DFT-PBEsol predicts that the band of the twist of CH2 bonded to two C (mixed with the bend of CH bonded to two C and Ir; the lower in wavenumber of 2 such; one mode per cell) at the reacting site after the step O-H* + Ir(MeCp)(chd) → O-Ir(chd)* + MeCpH (chd = 1,3-cyclohexadiene) on α-cristobalite SiO2(101) with 4.9 single silanols per nm² (1.6 nm² cell) (remark: such values missed their lab check in r2SCAN+rVV10; the product may have lower forms) has a harm. freq. of 1154 cm^-1.